Calculated properties

r2SCAN+U gives Li₂Cr₂[BO₂(OH)]₃(BO₃) in P1 a bulk modulus B of 84 GPa.